Calculated properties

Crystal & Space group & Case & Theory & Remark & Result \\
\hline
alpha-Al2O3 & R-3c & interstitial O, charge +1, spin 1/2, about C1 symmetry, nucleus: O with 1 O at 1.33 Å and 1 Al at 1.76 Å, part of the defect and with the most spin & r²SCAN on HSE06 geometries & - & quadrupole coupling eQVzz/h of ¹⁷O 15.3 MHz; net spin on the atom (in its Voronoi cell) 0.508 electrons \\
the reaction CH3OH* → CH2OH* + H* on Mo(110) precovered with 2.3 (Cp) per nm² & - & 1.75 nm² cell & harmonic transition-state theory on rev-vdW-DF2 & this method missed its lab check on clean surfaces' barriers; any barrier to entering the layer is left out & log10 of the reaction probability per collision from the gas (300 °C, if the layer doesn't block it) -3.2 \\
AlH₂Br* dissociation to AlH₂* + Br* on the (110) face of the γ phase of TiAl, Al-terminated & - & - & RPBE//rev-vdW-DF2 & this method puts whole depositions too far uphill; a bond is so stretched that an adsorbate may be little more than its pieces & reaction energy (each species adsorbed separately) 0.38 eV \\
zinc-blende Si₀.₅Ge₀.₅ & - & platinum incorporated on the silicon sublattice (Pt_Si), ordered alloy, total magnetic moment 1 μB for q = -1 and 0 μB for q = -2 & HISS & the same atoms are lower as another defect; the spin is unsure; this method missed its lab check & transition level above valence band (-1/-2) 1.29 eV; transition level below conduction band (-1/-2) 0.07 eV \\